Computed values

non-spin-polarized r²SCAN+rVV10//rev-vdW-DF2 predicts that AlF₂I(ads) → AlFI(ads) + F(ads) on NiAl(100) (remark: the same calculation in rev-vdW-DF2 missed its lab check; these minima needn't be the lowest) has a forward activation energy from the local minimum immediately preceding the transition state of 0.623 eV and a reverse barrier from the local minimum just after the transition state of 0.022 eV. non-spin-polarized r²SCAN+rVV10//rev-vdW-DF2 predicts that the reaction Al(CH3)(Cp)* → Al(Cp)* + CH3* on θ-CuAl2(101) (remark: the same calculation in rev-vdW-DF2 missed its lab check; these minima needn't be the lowest) has a forward activation energy from the local minimum immediately preceding the transition state of 0.244 eV and a reverse barrier from the local minimum just after the transition state of 0.830 eV.